Computed values

| Crystal | Space group | System | Theory | Calculated direct gap E_g,dir [eV] |
|---|---|---|---|---|
| GaAlAsSb | R3m | uniaxial [0001] strain of +0.5% | DFT (PBEsol) | 0.391 |
| Tl2TeCl6 | Fm-3m | uniaxial [001] strain of +2% | GW (G₀W₀@PBE) | 3.661 |